DFT results

Crystal & Case & Theory & Remark & Result \\
\hline
Pt at a Σ = 13 (431)[-111] symmetric tilt GB in body-centred cubic Mo & areal solute density 1/1.01 nm⁻² & r2SCAN meta-GGA & only its sign was checked against measurements & Rice-Wang change in cleavage work per impurity atom (negative when embrittling), impurity at its minimum-energy site on either cleaved surface -0.55 eV; change in the Griffith work of interfacial separation due to the solute (most stable site on either fracture surface) -0.09 J m-2 \\
S segregated to the coincidence interface between Ru(0001) and Si-terminated 3C-SiC(111) & area per solute 0.76 nm², supercell with 4:3 surface cells, rotation angle 30°, in-plane strains in SiC of 1.4% and 1.4% & DFT (PBEsol) & the same calculation in r2SCAN missed its lab check; an idealized interface, with no sites tried inside the SiC & Rice-Wang change in cleavage work per impurity atom (negative when embrittling), impurity left on the Ru side of the cleaved interface -3.54 eV \\
tantalum substituting for copper at the (211) twin boundary in θ-CuAl2 & areal solute density 1/0.74 nm⁻² & r2SCAN meta-GGA & not checked against measurements; a lower, rearranged form isn't counted; may depend strongly on the coverage & Rice-Wang change in cleavage work per impurity atom (negative when embrittling), impurity at its minimum-energy site on either cleaved surface -0.30 eV; change in the Griffith work of interfacial separation due to the solute (most stable site on either fracture surface) -0.07 J m-2; E(solute at its most stable site on either fracture surface) − E(solute substituted in bulk CuAl2) -1.19 eV \\
B occupying Si sites at the coincidence-lattice interface of tetragonal MoSi2(110) against N-terminated TaN(0001) (WC structure) & area per solute 0.71 nm², supercell with 4:9 surface cells, rotation angle 0.1°, in-plane strains in TaN of 2.8% and 2.5% & DFT (PBEsol) & the same calculation in r2SCAN missed its lab check; an idealized interface, with no sites tried inside the TaN; the fracture surfaces are metastable & solute-induced change in the work of separation per solute atom in the Rice-Wang model, solute on the TaN side after fracture (negative = embrittling) -0.37 eV \\
Mn-for-Si substitution at the (114)[1-10] symmetric tilt grain boundary in MoSi2 with the C11b structure & areal solute density 1/0.81 nm⁻² & RPBE & not checked against measurements; the fracture surfaces are metastable & Rice-Wang change in cleavage work per impurity atom (negative when embrittling), impurity at its minimum-energy site on either cleaved surface 1.01 eV \\
Mn_Al substitutional defect at the coincidence-site interface of NiAl(110) and cubic (3C) SiC(111) with Si termination & area per solute 1.16 nm², supercell with 10:14 surface cells, rotation angle 10.9°, in-plane strains in SiC of 1.4% and -0.6% & DFT (PBEsol) & the same calculation in r2SCAN missed its lab check; an idealized interface, with no sites tried inside the SiC & solute-induced change in the work of separation per solute atom in the Rice-Wang model, solute on the NiAl side after fracture (negative = embrittling) 0.09 eV \\
interstitial F at the coincidence interface of Pnma NiSi(010) with Ta-terminated WC-type TaN(0001) & area per solute 1.42 nm², supercell with 5:19 surface cells, rotation angle 7.4°, in-plane strains in TaN of 3.5% and -3% & RPBE & the same calculation in r2SCAN missed its lab check; an idealized interface, with no sites tried inside the TaN; the conductor would break within itself first & solute-induced change in the work of separation per solute atom in the Rice-Wang model, solute on the NiSi side after fracture (negative = embrittling) -2.58 eV \\
Mn substituting Ni at the Σ3 (111)[1-10] symmetric tilt GB in Fm3̄m fluorite NiSi2 & areal solute density 1/0.88 nm⁻² & r2SCAN meta-GGA & not checked against measurements & Rice-Wang change in cleavage work per impurity atom (negative when embrittling), impurity at its minimum-energy site on either cleaved surface -0.93 eV; change in the Griffith work of interfacial separation due to the solute (most stable site on either fracture surface) -0.17 J m-2; E(solute at its most stable site on either fracture surface) − E(solute substituted in bulk NiSi2) 0.59 eV \\
Mn at the coincidence-site interface formed by joining Rh(111) to Ti(0001) & Γ = 1/1.00 atoms/nm², 16:13 interface supercell, twisted by 13.9°, Ti lattice strained 1.6% and 1.6% & DFT (PBEsol) & the same calculation in r2SCAN missed its lab check; an idealized interface, with no sites tried inside the Ti; the conductor would break within itself first & Rice-Wang change in cleavage work per impurity atom (negative when embrittling), impurity left on the Ti side of the cleaved interface 1.45 eV \\
O at the bcc W Σ9 (221)[1-10] symmetric tilt GB & areal solute density 1/0.90 nm⁻² & RPBE & only its sign in r2SCAN was checked against measurements & Rice-Wang embrittlement energy per solute atom, signed negative for embrittlers and positive for cohesion enhancers, solute not redistributed after cleavage -1.65 eV \\
Mo segregated to the coincidence interface between Ru(0001) and TiN(001) & area per solute 1.01 nm², supercell with 16:11 surface cells, rotation angle 4.3°, in-plane strains in TiN of 3.1% and -0.2% & RPBE & the same calculation in r2SCAN missed its lab check; an idealized interface, with no sites tried inside the TiN & Rice-Wang change in cleavage work per impurity atom (negative when embrittling), impurity left on the Ru side of the cleaved interface -0.09 eV \\
Ge at the Rh(111)/TiN(111) coincidence interface with N-terminated TiN & area per solute 1.00 nm², supercell with 16:13 surface cells, rotation angle 13.9°, in-plane strains in TiN of -0.4% and -0.4% & r2SCAN meta-GGA & this method missed its lab check; an idealized interface, with no sites tried inside the TiN; the host has moments that may be an artifact & solute-induced change in the work of separation per solute atom in the Rice-Wang model, solute on the TiN side after fracture (negative = embrittling) -0.36 eV; change in ideal work of separation per unit area on solute segregation, solute remaining on the TiN surface -0.06 J m-2 \\
N at the coincidence interface of Rh(111) with bcc Ta(110) & Γ = 1/0.75 atoms/nm², 6:5 interface supercell, twisted by 19.5°, Ta lattice strained -0.4% and -2.4% & DFT (PBEsol) & the same calculation in r2SCAN missed its lab check; an idealized interface, with no sites tried inside the Ta; the conductor would break within itself first & Rice-Wang change in cleavage work per impurity atom (negative when embrittling), impurity left on the Ta side of the cleaved interface -0.98 eV \\
Ni at the Rh(111)/TaN(0001) coincidence interface with N-terminated WC-type TaN & area per solute 1.00 nm², supercell with 16:13 surface cells, rotation angle 13.9°, in-plane strains in TaN of 1.5% and 1.5% & r2SCAN meta-GGA & this method missed its lab check; an idealized interface, with no sites tried inside the TaN; the host has moments that may be an artifact; the fracture surfaces are metastable & solute-induced change in the work of separation per solute atom in the Rice-Wang model, solute on the TaN side after fracture (negative = embrittling) 0.36 eV; change in ideal work of separation per unit area on solute segregation, solute remaining on the TaN surface 0.06 J m-2 \\
Zn substituting for Ni at the (011) twin boundary in MnP-type NiSi & one solute atom per 0.66 nm² & DFT (PBEsol) & not checked against measurements & Rice-Wang change in cleavage work per impurity atom (negative when embrittling), impurity at its minimum-energy site on either cleaved surface -0.75 eV \\
interstitial N at the coincidence interface of tetragonal MoSi2(110) with TiN(001) & one solute atom per 1.06 nm², matched at 6:12 surface cells, rotated by 1.7°, TiN strained by 2.7% and -3.8% & RPBE & the same calculation in r2SCAN missed its lab check; an idealized interface, with no sites tried inside the TiN & solute-induced change in the work of separation per solute atom in the Rice-Wang model, solute on the TiN side after fracture (negative = embrittling) 1.60 eV \\